Calculated properties

formula, case, functional, remark, result
bond scission CH3CH2OH(a) → CH3CHOH(a) + H(a) on Ru(0001) with an ethylbenzene adlayer of 1.3 molecules/nm², "1.59 nm² cell, PhEt: ethylbenzene", RPBE//rev-vdW-DF2, not checked against measurements, reaction energy (each species adsorbed separately) 0.15 eV
V_O defect in the interface region of a-HfO2 on a-InGaZnO4, "5.7 Å into the amorphous HfO2 from interface 1, total charge +2, reaction: H in the O vacancy + H on a nearby anion → the vacancy + H2", HSE06 hybrid DFT, one path at one site in one model; the reactants have a lower arrangement; the products have a lower arrangement; not checked against measurements, reaction energy (final less initial state) 0.23 eV
the gas-phase ligand exchange Ir(EtCp)(chd) + Al(CH3)3 → Ir(CH3)(chd) + Al(EtCp)(CH3)2, "chd: 1,3-cyclohexadiene", r2SCAN-D4//ωB97X-D3(BJ), not checked against measurements, reaction enthalpy at 298 K 162.7 kJ/mol
free pair of neutral calcium and yttrium atoms, "different orbitals for different spins, lowest state found", scalar-relativistic r2SCAN, -, expectation value of S² (1.2 Å apart) 3.76; expectation value of S² (1.3 Å apart) 3.76; expectation value of S² (1.4 Å apart) 3.76; expectation value of S² (1.5 Å apart) 3.76; expectation value of S² (1.6 Å apart) 3.76; expectation value of S² (1.8 Å apart) 3.78
stack of amorphous Al2O3 on SnO(001), the stack's interface 2, TASK, one small model of the interface; the same calculation in HSE06 missed its lab check, valence band offset (VBM of SnO less that of amorphous Al2O3) 3.00 eV; conduction band offset (CBM of amorphous Al2O3 less that of SnO) 2.68 eV
polar Pca2₁ Hf0.5Zr0.5O2 containing Ga on 6.25% of cation sites together with compensating O-site vacancies on 1.56% of O sites, "film orientation (001), +1% biaxial strain, Hf15Zr15Ga2O63 simulation cell, one quasi-random structure", r2SCAN+rVV10, -, effective coordination number of Ga 4.8; mean bond length of Ga 1.959 Å; effective coordination number of Hf 6.6; mean bond length of Hf 2.132 Å; effective coordination number of Zr 6.5; mean bond length of Zr 2.141 Å
gas-phase dissociative ionization e⁻ + Zr(CH2tBu)Cl3 → Zr(CH2tBu)Cl2⁺ (rearranged) + Cl + 2 e⁻, -, ωB97M-V//ωB97X-D3(BJ), not checked against measurements, thermochemical threshold energy at 0 K 11.38 eV
(-111) facet of monoclinic HfO2 hydroxylated to 2.3 terminal and 2.3 bridging OH sites per nm², "band of the antisymmetric Hf-O stretch of O bonded to C and two Hf (mixed with the skeletal bend at Hf bonded to seven O; one mode per cell) at the reacting site after the step O-H* + Hf(OMe)4 → O-Hf(OMe)3* + MeOH, 1.3 nm² supercell", DFT (PBEsol), "such values missed their lab check in r2SCAN+rVV10; the product may have lower forms; less sure, as it couples to atoms that were held", harmonic wavenumber 473 cm-1
"Fe-doped m-HfO2 (P21/c), 18.8 cat% Fe, with 4.69% compensating O vacancies", "fully relaxed Hf26Fe6O61 supercell, one special quasi-random structure", r2SCAN+rVV10, not checked against measurements, shortest edge of the pseudocubic cell 5.092 Å; middle edge of the pseudocubic cell 5.112 Å; longest edge of the pseudocubic cell 5.259 Å
free pair of neutral hydrogen and lutetium atoms, "lowest potential curve found, separated-atom asymptote set to zero", scalar-relativistic r2SCAN, not checked against measurements, interaction energy (0.07 Å apart) 7825.2 eV; interaction energy (0.1 Å apart) 4466.6 eV; interaction energy (0.125 Å apart) 3068.6 eV; interaction energy (0.15 Å apart) 2211.0 eV; interaction energy (0.2 Å apart) 1239.9 eV; interaction energy (0.25 Å apart) 749.4 eV
reaction Rh(CH3CH(CH2)CH3)F5* → Rh(CH3C(CH2)CH3)F5* + H* on Al/Rh-terminated RhAl(110), -, harmonic transition-state theory on rev-vdW-DF2, "this method missed its lab check on barriers; only an estimate, as no saddle converged; a reactant or product has no intact minimum", "log10 of the backward rate constant in s⁻¹ (300 °C, per site at unit coverages) 3.4"
SiHN(CH3)2 adsorbed on Si-terminated ZrSi2(021) (axes c < a < b), -, RPBE//rev-vdW-DF2, the same calculation in rev-vdW-DF2 missed its lab check, "formation energy (against CH4(g), NH3(g), SiH4(g) and H2(g)) 1.67 eV"